Computed values

## triclinic AsF₄ (P1), at 4.5 GPa
rVV10 results
mean atomic volume: 12.0 Å³ per atom

## triclinic AgCuCdGeSeS₃ (P1)
r2SCAN+rVV10 results
formation energy: -0.48 eV/atom